{"compound": "C30H30N2O16Y2", "space_group": "P-1", "method": "HSE06", "calculated energy gap [eV]": 4.4}
{"compound": "SrAg3Se3", "space_group": "R-3", "method": "r2SCAN+rVV10", "calculated energy gap [eV]": 0.0}
{"compound": "InBi5", "space_group": "Cmmm", "method": "r2SCAN+rVV10", "calculated energy gap [eV]": 0.0}
{"compound": "Y6C2SeS3", "space_group": "C2/m", "method": "r²SCAN", "calculated energy gap [eV]": 0.0}
{"compound": "Be2NpI8", "space_group": "C2/m", "method": "r2SCAN+rVV10", "calculated energy gap [eV]": 0.7}
{"compound": "V2IrPd", "space_group": "Pmmn", "method": "r²SCAN", "calculated energy gap [eV]": 0.0}
{"compound": "C20H16Cl2N4O8Pt", "space_group": "P-1", "method": "HSE06", "calculated energy gap [eV]": 3.4}
{"compound": "KHgMnCl5", "space_group": "C2/c", "method": "HSE06", "calculated energy gap [eV]": 3.1}
{"compound": "KYHgSe3", "space_group": "Cmcm", "method": "HSE06", "calculated energy gap [eV]": 2.2}
{"compound": "Lu3AlO6", "space_group": "R-3", "method": "HSE06", "calculated energy gap [eV]": 6.1}
{"compound": "Ti7Co6", "space_group": "R-3m", "method": "r²SCAN", "calculated energy gap [eV]": 0.0}
{"compound": "SrTe2O5", "space_group": "P21/c", "method": "HSE06", "calculated energy gap [eV]": 4.9}
{"compound": "Tl4Zn3F10", "space_group": "I4/mmm", "method": "HSE06", "calculated energy gap [eV]": 4.8}
{"compound": "NaAgMoO4", "space_group": "Pnma", "method": "HSE06", "calculated energy gap [eV]": 3.9}
{"compound": "Li3Al2RhO6", "space_group": "C2/m", "method": "r²SCAN", "calculated energy gap [eV]": 2.8}
{"compound": "GdTcSi", "space_group": "P4/nmm", "method": "r²SCAN", "calculated energy gap [eV]": 0.0}